First-principles data

| Crystal | Space group | System | Theory | Remark | Result |
|---|---|---|---|---|---|
| wurtzite ZnO | P63mc, No. 186 | Zn vacancy, [defect] = 1×10²⁰ cm⁻³, q = -2, ignoring scattering from mobile carriers | r2SCAN + T-matrix and Boltzmann transport | this method missed its lab check on dopants that give free carriers; the defect's scattering is probably a little low; a lower structure may have been missed; this charge state may not be the stable one; rough, as an atom is too loosely held to be harmonic | κ_lat perpendicular to c at 300 K 21.3 W/m·K; phonon thermal conductivity parallel to the c-axis at T = 300 K 25.0 W/m·K |
| rock-salt MgO | - | carbon substitutional on magnesium (CMg), 1E20 defects/cm3 of charge +2, C relaxes away from the ideal site, phonon scattering by carriers not included | r2SCAN + T-matrix and Boltzmann transport | this method missed its lab check on dopants that give free carriers; the defect's scattering is probably a little low | lattice thermal conductivity at 300 K with defect scattering from force-constant changes only 35.4 W/m·K |
| beta-Si3N4 | - | lanthanum substitutional on silicon (LaSi), defect charge -1, off-center La resembling an interstitial next to a vacancy, scattering by free carriers excluded, 1e20 defects per cm³, mean over crystal directions | r2SCAN + T-matrix and Boltzmann transport | this method missed its lab check on dopants that give free carriers; the defect's scattering is probably a little low; this method makes the pure crystal's conductivity far too high | lattice thermal conductivity at 300 K with defect scattering from force-constant changes only 74.3 W/m·K |
| 4H-SiC | P63mc | Be on Si's site, 4H polytype, hexagonal (h) Si site, charge -2, no free-carrier scattering, 1e20 defects/cm³, averaged over directions | r2SCAN + T-matrix and Boltzmann transport | this method missed its lab check on dopants that give free carriers; the defect's scattering is probably a little low; the change in the bonds probably reaches beyond the atoms calculated | lattice thermal conductivity at 300 K with defect scattering from force-constant changes only 314 W/m·K |